First-principles data

gaseous Ge(OH)(dmamp), name: (1-dimethylamino-2-methyl-2-propoxo)(hydroxo)germanium; ωB97M-V//ωB97X-D3(BJ) (remark: the ion is at best metastable); Ge 4p character of the excess-electron orbital in the rearranged anion 85 %; O 2p character of the excess-electron orbital in the rearranged anion 10 %; portion of the attached electron's MO in the rearranged anion not spanned by the occupied free-atom shells 5 %; excess-electron orbital RMS radius, rearranged anion 2.2 angstrom